Calculated properties

BaMg3Al2 (#12) | DFT-r2SCAN | mean atomic volume 27.1 Å³/atom